Simulation summary

CuPdAsSe₂ (space group Cmc2₁)
functional: r²SCAN
C44: 18.0 GPa
C55: 30.6 GPa
C66: 33.9 GPa

MnIn₂SeS₃ (space group P1)
functional: r2SCAN+rVV10 shifted to the HSE06 gap
zero-frequency electronic refractive index: 2.40
high-frequency dielectric constant ε∞: 5.75
index of refraction at 589 nm: 2.58
long-wavelength refractive-index anisotropy: 0.041
double refraction for 589 nm light: 0.058
direct optical absorption onset E_onset at 1 μm⁻¹: 2.50 eV

Sr₂Au₂Bi (space group P4/mbm)
functional: r2SCAN+rVV10
imaginary dielectric function ε2 (interband only) at 0.5 eV: 23
imaginary dielectric function ε2 (interband only) at 0.75 eV: 8.7
imaginary dielectric function ε2 (interband only) at 1 eV: 10
imaginary dielectric function ε2 (interband only) at 1.25 eV: 15
imaginary dielectric function ε2 (interband only) at 1.5 eV: 9.8
imaginary dielectric function ε2 (interband only) at 2 eV: 19

Ba4SrBr10 (space group I4/m)
functional: HSE06
theoretical minimum direct band gap: 5.74 eV
theoretical Eg (with SOC): 5.66 eV

C12H16O5 (space group P-1)
functional: r2SCAN+rVV10
average C Bader charge: 0.13 e
average H Bader charge: 0.12 e
average O Bader charge: -0.72 e

TaNb₁₂Ir₃ (space group Pmmm)
functional: r²SCAN
electric field gradient Vzz at Ta: 4.27 ×10²¹ V/m²
EFG asymmetry (Ta): 0.63
Ta quadrupolar coupling constant CQ (absolute value): 328 MHz
max. NQR freq. (Ta): 67.2 MHz

RbYbCl3 (space group P63/mmc)
functional: r2SCAN+rVV10
electron effective mass in the ab plane: 0.80 m_e
effective electron mass in the c direction: 0.30 m_e

Ag₂InAsS₄ (space group P1)
functional: r2SCAN shifted to the HSE06 gap
theoretical absorption edge offset above Eg: 0.12 eV
direct optical absorption onset E_onset at 10 μm⁻¹: 2.49 eV
direct-transition absorption coefficient α(589 nm): 5.2 per μm
photovoltaic efficiency limit of a 0.5 μm film from direct optical transitions: 27.0 %

Hf4PSe5 (space group C2/m)
functional: r²SCAN
L*: 73
redness (a*): 1
CIE b*: 8
CIELAB chroma C*: 8

Zn₆Ga₈Al (space group P3̄1m)
functional: r²SCAN
Al quadrupolar coupling constant CQ (absolute value): 5.51 MHz
max. NQR freq. (Al): 1.65 MHz

Na2NiCrF7 (space group Imma)
functional: r2SCAN+U
C11: 129 GPa
C12: 51.2 GPa
C13: 32.8 GPa
C22: 114 GPa
C23: 46.9 GPa
C33: 108 GPa

Ca₅LaZn₆ (space group Cmmm)
functional: r²SCAN
resistivity × MFP, worst axis: 18.6 ×10⁻¹⁶ Ω m²